Simulation summary

According to DFT (r2SCAN), Zn interstitial near the amorphous HfO2/amorphous In3GaZn2O8 interface (3.9 Å into the amorphous HfO2 from interface 2, bonded to 5 O at charge +2) (remark: one site in one model; shallow levels aren't counted) has an only stable charge state within the gap of amorphous In3GaZn2O8 of 2 e.
According to DFT (PBEsol), a Nb cluster with 4 atoms on θ-TaN(0001), the next N sites being fully occupied by NH (putative global minimum, unreacted with the surface) (remark: the same calculation in r2SCAN+rVV10 missed its lab check; a larger cell may hold a lower, longer shape; rests on an intact structure that is metastable against reacting with the surface; an idealized termination) has a binding energy per atom relative to isolated adatoms (positive = bound) of -0.11 eV, a binding energy of one atom to the rest of the adsorbed cluster, relative to an isolated adatom (positive if bound) of 0.82 eV, a formation energy per atom relative to the bulk metal of 1.91 eV and an energy to split into supported clusters of 2 and 2 atoms of 0.42 eV.
According to hybrid DFT (HSE06), the chlorine–titanium complex (Cl_{C}–Ti_{Si}) in 4H-SiC (4H polytype, charge +2, spin 1/2, on the quasi-cubic site of C and the quasi-cubic site of Si, about Cs symmetry, nucleus: C with 3 Si at 1.82 to 1.85 Å and 1 Ti at 2.03 Å, 2.03 Å from the atom with the most spin, mean of 2 alike) has a smallest-magnitude principal component of the carbon-13 HFC tensor of -3.12 MHz, a ¹³C hyperfine tensor eigenvalue with the second-largest absolute value of -9.61 MHz, a ¹³C hyperfine tensor eigenvalue with the largest absolute value of -12.0 MHz and a core-polarization correction to the ¹³C Fermi-contact hyperfine coupling of -1.22 MHz.
According to PBE0-D3(BJ)/SMD//B3LYP-D4 with no outer waters, the aqueous conversion of [Y(C2O4)2(H2O)4]⁻ (dodecahedral, singlet, ligand bound by 4 carboxyl O) to [Y(C2O4)2(H2O)3]⁻ (pentagonal bipyramidal, singlet, ligand bound by 4 carboxyl O) (balanced by liquid water; ligand, in any protonation state: oxalate) (remark: not checked against measurements) has a standard-state Gibbs free energy change (25 °C) of 1.4 kJ/mol.